DFT (PBEsol) gives the Pd(Co) defect in tetragonal CoFe2Ga in P4/mmm (1/8 substitution) a cell parameter a of 3.541 Å, a c of 3.719 Å, an average distance from the dopant site to its 12 nearest neighbors of 2.603 Å and a volumetric strain based on volume per atom of 1.363 %.
HSE06 hybrid DFT predicts that the (110) surface of Sc2HfIn in P4/mmm (9.2 Å film) has a computed band-gap energy of 0.00 eV.
r²SCAN+D4 predicts that the (100) surface of Cd2HgS2Te in I-4m2 (4.3 Å film) has a surface energy of 0.34 J/m^2.
r2SCAN meta-GGA predicts that monoclinic BaCa8Sr4 in C2/m has a volume of 48.7 Å³/atom.
HSE06 hybrid DFT predicts that a (100) slab of tetragonal CrV7 in I4/mmm (d_slab = 4.2 Å) (remark: doubtful: it includes the strain energy of another functional's geometry) has a surface energy of 2.78 J/m^2.
r2SCAN meta-GGA predicts that the Hf(Zr) defect (14-fold site) in orthorhombic AlNZr3 in Cmcm (dopant: Hf, 8.33%) has a density of states N(E) averaged over approximately EF ± 0.4 eV of 0.542 states/eV per atom.
r²SCAN+D3(BJ) gives the neutral C(i) defect in hexagonal OY3 in P6_322 (24-atom supercell, Y-rich conditions) a formation energy of -0.78 eV.
SG4 predicts that the Mo(Zr) defect (site 2 of 4) in trigonal Te6Zr5 in P-3m1 (1/15 substitution) has a density of states N(E) averaged over approximately EF ± 0.4 eV of 0.635 states/eV per atom.
r2SCAN meta-GGA gives orthorhombic AlFe2Hf in Immm (remark: doubtful: the cells may be in different spin or electronic states, so their differences needn't come from the stated change) a volume of 13.4 Å³/atom.
r2SCAN meta-GGA gives the Co(Fe) defect in tetragonal AlFe2Si in P4/mmm (1/16 substitution) a density of states N(E) averaged over approximately EF ± 0.4 eV of 0.750 states/eV per atom.
DFT (PBEsol) gives tetragonal Ga2SeSi in I-42d a bulk elastic modulus of 63 GPa.
r2SCAN meta-GGA predicts that a (010) slab of orthorhombic Li2O in Pnma (d_slab = 6.2 Å) has a computed Eg^dir of 2.959 eV.
r2SCAN meta-GGA predicts that a thin film exposing the (100) face of Al8Mo2Nb (thickness t ≈ 14 Å (ordered-cell indices), Cu substitution at the outermost Al sites) has a workfunction of 4.52 eV.
r2SCAN meta-GGA gives the Br(Se) defect in rock-salt CdSe (1/16 substitution) a cell parameter a of 5.703 Å, an average distance from the dopant site to its 6 nearest neighbors of 2.965 Å and a volumetric strain based on volume per atom of 0.951 %.
DFT (PBEsol) gives the (110) surface of MgPd2Ga in Fm-3m (8.7 Å film) a density of states N(E) averaged over approximately EF ± 0.2 eV of 0.427 states/eV per atom.
PET-OMat-S (machine-learned potential) predicts that a neutral Ga-on-Co antisite in FeCoGa in I4mm (27-atom cell, from the pure elements) has a formation energy of 0.94 eV.